Calculated properties

| Compound | Theory | K_0 [GPa] |
|---|---|---|
| monoclinic BIT | r2SCAN | 84 |